We ran PBE on the (100) surface of WMoGe2Si2 in C2/m (12.1 Å film) and found that its vacuum work function is 4.5 eV. When the (11-20) facet of WTiC2 in #187 (7.2 Å thick) is calculated with RPBE, the vacuum work function is 4.1 eV.